Calculations on cleavage through a sheet of Ru on Mo sites in the (100) plane of Mo (space group Im-3m) (2.52 Ru per nm² or 1 per 4 primitive cells of the plane, neutral cell, cut between atomic planes 1.58 Å apart) with r²SCAN+rVV10 on r²SCAN geometries (remark: not checked against measurements; r2SCAN probably overstates the clean faces' magnetism) yield a change in the rigid work of separation per Ru atom (from the pure crystal's) of -1.16 eV, a peak traction (in rigid separation, estimated at r2SCAN's peak opening) of 42.1 GPa and a relative change in the peak traction (from the pure crystal's, estimated at r2SCAN's peak opening) of -5.6 %.